DFT results

With DFT-r2SCAN, we obtain for monoclinic Ba₃IrO₆ (C2/m, no. 12) a maximum local moment m_max of 1.20 Bohr magnetons, a magnetisation μ0M of 0.00 T and a magnetic energy difference ΔE = E_other − EFM (lowest-energy other order) of -27 meV per magnetic atom.
Calculations on VFe3Si2 (C2/m) with DFT-r2SCAN yield a maximum local moment m_max of 0.96 Bohr magnetons, a magnetisation μ0M of 0.00 T and a magnitude of the spin polarization at the Fermi level of 0.00 %.
With DFT-r2SCAN, we obtain for rhombohedral Co₈CuHf₃ (R3m, no. 160) a maximum local moment m_max of 1.68 Bohr magnetons, a magnetisation μ0M of 0.72 T, a magnitude of the spin polarization at the Fermi level of 53 % and a magnetic energy difference ΔE = E_other − EFM (lowest-energy other order) of 56 meV per magnetic atom.
With DFT-r2SCAN, we obtain for orthorhombic Co₃Mn₂Si (Cmmm, no. 65) a maximum local moment m_max of 3.30 Bohr magnetons, a magnetisation μ0M of 1.59 T, a magnitude of the spin polarization at the Fermi level of 71 % and a magnetic energy difference ΔE = E_other − EFM (lowest-energy other order) of 41 meV per magnetic atom.